First-principles data

- trigonal iron nickel selenide (FeNiSe2) (P-3m1), (11-20)-oriented surface, 5.4 Å thick: DFT-PBE (remark: doubtful) density of states within about 0.2 eV of the Fermi level 1.166 states/eV per atom
- Sb2Se3, two-dimensional structure: DFT-PBE electron affinity 4.46 eV
- cubic aluminum indium phosphide (Al3InP4) (P-43m): DFT-PBEsol shear modulus (Hill average) 41.44 GPa, Young's modulus (Hill average) 106.4 GPa, energy of mixing from AlP and InP in the F-43m structure 8.097 meV/atom, Poisson's ratio (Hill average) 0.283, Vickers hardness (empirical estimate) 6.258 GPa, longitudinal speed of sound in a polycrystal 6.680 km/s
- GeBi2Te4 (R3m), sheet, 1 layer: r2SCAN+rVV10 (remark: doubtful: it includes the strain energy of another functional's geometry) energy of formation -0.13 eV/atom
- LuF3 (P-3m1): HSE06@PBE calculated smallest direct gap 10.21 eV
- aluminum boride (AlB2), (11-20) surface slab, thickness ≈ 8 Å, W substituted for the outermost Al: WC calculated band gap 0.00 eV
- Sb3GaSe2S2Te2 (Cm): SevenNet-0 (machine-learned potential) (remark: doubtful: it includes the strain energy of another functional's geometry) energy of formation -0.23 eV/atom
- trigonal Se7TeW4 (P3m1), neutral Se monovacancy (V_Se) (site 5 of 7), supercell of 36 atoms: PBE+D3(BJ) mean outward shift of the defect site's first shell of neighbours -0.117 Å, largest shift of a host atom 0.134 Å
- monoclinic yttrium scandium tantalum oxide (YScTa2O8) (P2), substitutional W impurity at the Ta site (W_Ta) (site 1 of 2), substitution level 1/4: optB88-vdW (remark: doubtful: it includes the strain energy of another functional's geometry) substitution energy 3.74 eV
- tetragonal GeMoSi (I4mm), (110)-oriented surface, 6.9 Å thick: DFT-PBEsol work function 4.28 eV
- trigonal As2S6TiTl2 (P-3), (10-10)-oriented surface, 17.2 Å thick: DFT-r2SCAN ionization energy 5.66 eV
- trigonal As3GaIn5N3 (P31m): MACE-MPA-0 (machine-learned potential) bulk modulus 73 GPa